Calculated properties

r2SCAN+U predicts that MnO(100) surface (space group P4_2/mnm) has a γ_surf of 0.80 J/m^2. r2SCAN gives NaNiO2(11-21) surface (space group P3_121) (remark: may be polar) a γ_surf of 0.92 J/m^2. r2SCAN predicts that NiCr2S4(100) surface (space group C2/m) has a γ_surf of 0.84 J/m^2. r2SCAN predicts that Ga3VO7(02-21) surface (space group R3m) (remark: may be polar) has a γ_surf of 1.21 J/m^2. r2SCAN+rVV10 gives InSn2As(021) surface (space group Pmmn) a γ_surf of 0.74 J/m^2. r2SCAN gives ordered Mg0.25Cd0.25Zn0.5O(114) surface (space group I-42m) a γ_surf of 1.39 J/m^2. r2SCAN+rVV10 predicts that Pb3YbSn2S8(10-2) surface (space group P1) (remark: may be polar) has a γ_surf of 0.42 J/m^2. r2SCAN gives Ti2Cr2GaC3(10-11) surface (space group P6_3/mmc) a γ_surf of 2.15 J/m^2. r2SCAN predicts that ZrMnNi(120) surface (space group Amm2) has a γ_surf of 2.05 J/m^2. r2SCAN gives BiPO4(100) surface (space group P2_13) a γ_surf of 0.55 J/m^2. r2SCAN predicts that Al2W3N6(13-1) surface (space group Cm) (remark: may be polar) has a γ_surf of 2.87 J/m^2. r2SCAN+rVV10 gives PdTe15O31(20-1) surface (space group P1) a γ_surf of 0.57 J/m^2.